DFT results

1. orthorhombic MoAu₅ in No. 65: BEEF-vdW (remark: not the ground state) total magnetic moment per atom 0.47 μB per atom
2. rhombohedral Rb₂InAsBr₆ in No. 148: LDA theoretical band gap 0.69 eV
3. orthorhombic LaAuZn₂Si in No. 44, uniaxial strain ε = +1.2% along [100]: PBEsol V/N 19.0 A^3/atom
4. orthorhombic ZrTe₅ in No. 63, [001]–[010] shear strain: +0.75%: r2SCAN+D3(BJ) strain-induced change in total energy 0.011 meV atom⁻¹, τ 0.018 GPa
5. Au2CuAgIn4Te8 in Amm2, +1% biaxial strain in the (001) plane: PET-OMat-S+D3(BJ) (machine-learned potential) V/N 32.4 A^3/atom
6. tetragonal Mn₃CoFe₆Ni₆ in No. 107, uniaxial strain ε = +3% along [001]: r2SCAN V/N 11.8 A^3/atom
7. orthorhombic In₃B₂As₅ in No. 44: HSE06 V/N 21.5 A^3/atom
8. trigonal PbSbAsO₆ in No. 149, with the lattice vectors of BaSbAsO₆: HSE06 theoretical band gap 3.78 eV
9. rhombohedral ZnInPS in No. 160: MACE-MPA-0+D3(BJ) (machine-learned potential) C44 24.20 GPa, Hill-averaged Poisson ratio 0.328, longitudinal acoustic velocity (polycrystalline average) 4.838 km s⁻¹, polycrystalline transverse sound velocity 2.446 km s⁻¹, θD from the mean sound velocity 288.2 K
10. orthorhombic ordered Cd₀.₇₅Hg₀.₂₅S in No. 25: PET-OMat-S (machine-learned potential) V/N 26.3 A^3/atom
11. NiWO4 in P2/c, +3% uniaxial strain along [010]: PBEsol electron band mass 0.89 m_0
12. orthorhombic LiPAsN in No. 24: BEEF-vdW (remark: doubtful: it includes the strain energy of another functional's geometry) heat of formation -0.25 eV/atom
13. GeS in F-43m: rev-vdW-DF2 relative energy (rocksalt phase = 0) 325.0 meV atom⁻¹
14. rhombohedral Ga₃Al₅Sb₇As in No. 160: r2SCAN heat of formation -0.27 eV/atom
15. rhombohedral COTe in No. 160: rVV10 V/N 26.2 A^3/atom
16. trigonal Zr₃NbAl₂C₂ in No. 156, biaxially strained by +2% in the (0001) plane: PET-OMat-S (machine-learned potential) V/N 17.2 A^3/atom
17. Ti2MoNi in Fm-3m: PBEsol near-Fermi-level density of states (DOS, window half-width ≈ 0.2 eV) 0.533 states/eV per atom, mean magnitude of the group velocity on the Fermi surface 3.451 10⁵ m/s
18. face-centered cubic Ta: OFR2 near-Fermi-level density of states (DOS, window half-width ≈ 0.2 eV) 1.175 states/eV per atom, mean magnitude of the group velocity on the Fermi surface 5.673 10⁵ m/s, energy per atom referenced to the Pm3̄n structure 222.6 meV atom⁻¹
19. orthorhombic ScCrO₄ in No. 63: MACE-MPA-0 (machine-learned potential) V/N 13.3 A^3/atom
20. monoclinic Cu₂Sn₂Te₃ in No. 14: PBEsol (remark: doubtful: the average over energy may be far from the value at the Fermi level itself, and can even change the other way) near-Fermi-level density of states (DOS, window half-width ≈ 0.4 eV) 0.285 states/eV per atom
21. triclinic Hg₃GeO₄ in No. 1: r2SCAN onset energy of strong light absorption (abs. coeff. 10/μm) 2.785 eV, R(589 nm) 18.59 %, index of refraction n for 589 nm light 2.516, extinction coefficient k at 589 nm 0.000, index of refraction n for 193 nm light 1.740, extinction coefficient k at 193 nm 1.034
22. orthorhombic V₂Ga in No. 63: PET-MAD-S 1.6 (machine-learned potential) (remark: doubtful: the cells may differ in a second way, such as a distortion that only some of them made, so their differences needn't come from the stated change) heat of formation -0.25 eV/atom
23. TaV5Nb in P-1, at 20 GPa: HSE06 theoretical band gap 0.00 eV
24. orthorhombic Sr₂Cu₃O₅ in No. 71, [010]–[001] shear strain: +2.25%: r2SCAN-L near-Fermi-level density of states (DOS, window half-width ≈ 0.2 eV) 0.442 states/eV per atom